Calculations on the (110) surface of ZrAg5 (C2/m) (11.0 Å film) with optB88-vdW (remark: doubtful: it includes the strain energy of another functional's geometry) yield a γ_surf of 1.49 J/m^2. Calculations on Be2Mg4TeSe2S3 (Cm, no. 8) with PET-OMAD-S (machine-learned potential) yield a S-wave velocity of the polycrystalline material of 2.435 km s⁻¹ and a Debye temperature Θ_D from the average sound velocity of 290.2 K. Calculations on the (10-10) surface of TiNiGa (P-62m) (5.8 Å film) with r²SCAN yield a γ_surf of 2.38 J/m^2. Calculations on the (11-20) surface of BeHgS2 (R3m, no. 160) (3.7 Å film) with LDA+SOC yield a computed minimum vertical band gap of 2.410 eV. With BEEF-vdW, we obtain for the (001) surface of AuBiAs (P2_13, no. 198) (6.6 Å film) (remark: doubtful: it includes the strain energy of another functional's geometry) a γ_surf of 0.35 J/m^2. Calculations on a neutral interstitial O atom (O_{i}) in ScZrRuGa (P4mm, no. 99) (32-atom cell, from the pure elements) with GGA-PBEsol yield an E_f of -3.24 eV. Calculations on Ba2Sc2Sb2P (I4/mmm, no. 139) with GGA-PBEsol yield a density of states N(E) averaged over approximately E_F ± 0.4 eV of 0.800 states/eV per atom. With WC, we obtain for a neutral interstitial C atom (C_{i}) in Ga3Se4 (P-43m, no. 215) (28-atom cell) a density of states N(E) averaged over approximately E_F ± 0.4 eV of 0.237 states/eV per atom. With PET-OMAD-S (machine-learned potential), we obtain for a neutral vacant Cu site (VCu) in Cu3Al (P6_3/mmc, no. 194) (24-atom cell, Al-rich) an E_f of 0.71 eV. With HSE12+SOC, we obtain for the (110) surface of BaCa3Ge2 (Pmc2_1, no. 26) (4.3 Å film) (remark: doubtful: it includes the strain energy of another functional's geometry) a γ_surf of 0.66 J/m^2. With TM, we obtain for substitutional Pb on the Bi site (PbBi) in La6Bi2AsTe3 (P-1, no. 2) (1 in 6) a density of states N(E) averaged over approximately E_F ± 0.4 eV of 0.434 states/eV per atom. With HSE, we obtain for the (100) surface of Ga2BN3 (Imm2, no. 44) (7.4 Å film) (remark: doubtful: it includes the strain energy of another functional's geometry) a γ_surf of 1.48 J/m^2. With HSE, we obtain for As substituting for S (next to 2 Hf and 1 Zr) in a sheet of HfZrS2Se2 (1 in 12) (remark: doubtful: it includes the strain energy of another functional's geometry) a ΔE_sub of 2.99 eV. Calculations on the (100) surface of Np2Pt2In (P4/mbm, no. 127) (3.8 Å film) with GGA-PBEsol (remark: not the ground state) yield a work function Φ of 3.44 eV. Calculations on the (11-20) surface of Co2Pd2Ni (R3m, no. 160) (5.2 Å film) with GGA-PBEsol yield a work function Φ of 4.75 eV. With r²SCAN, we obtain for a neutral Nb vacancy (8-fold site) in Nb5Ge3 (P63/mcm) (32-atom cell) an average outward breathing displacement of the defect's nearest neighbours of -0.101 Å and a largest host-atom relaxation distance of 0.197 Å. With HSE, we obtain for a (010) thin film of CaAuZn2 (about 10 Å thick (on the ordered crystal's own axes), with Li for the outermost Ca) a computed electronic band gap of 0.00 eV. Calculations on a neutral vacant Pt site (VPt) (site 3 of 4) in Pt4S4Se3Te (Pm, no. 6) (24-atom cell, from the pure elements) with vdW-DF2 (remark: doubtful: it includes the strain energy of another functional's geometry) yield an E_f of 1.64 eV. Calculations on substitutional Ca on the Te site (CaTe) in alpha-tellurium dioxide (1 in 8) with vdW-DF3-opt2 (remark: doubtful: it includes the strain energy of another functional's geometry) yield a ΔE_sub of -3.61 eV. Calculations on the (10-10) surface of MnHfSb2 (P-3m1) (10.3 Å film) with HSE12 yield a computed electronic band gap of 0.00 eV. With r²SCAN, we obtain for the (010) surface of La2AgF8 (C2/m) (11.3 Å film) a density of states N(E) averaged over approximately E_F ± 0.2 eV of 0.436 states/eV per atom. With r²SCAN, we obtain for substitutional Y on the Ta site (YTa) (site 3 of 3) in TaSe2 (tantalum diselenide) (P-6m2, no. 187) (6.25% Y) (remark: doubtful: the cells may differ in a second way, such as a distortion that only some of them made, so their differences needn't come from the stated change) a density of states N(E) averaged over approximately E_F ± 0.4 eV of 0.521 states/eV per atom. Calculations on a neutral interstitial H atom (H_{i}) in Zr3Ni4Ge2Si2 (C2/m, no. 12) (33-atom cell, from the pure elements) with GGA-PBEsol (remark: doubtful: it relaxed to a cell whose proportions differ from the given one's by over 8%) yield an E_f of 0.44 eV. With BEEF-vdW, we obtain for substitutional Cu on the Mo site (CuMo) in D019 MoIr3 (1 in 6) a density of states N(E) averaged over approximately E_F ± 0.4 eV of 0.668 states/eV per atom.